DFT results

With HSE06, we obtain for a Sc_{Zn} center in zinc-blende ZnTe a shortest Sc–Te bond length, q = 0 of 2.78 angstrom and a Sc off-site displacement, q = 0 of 0.02 angstrom.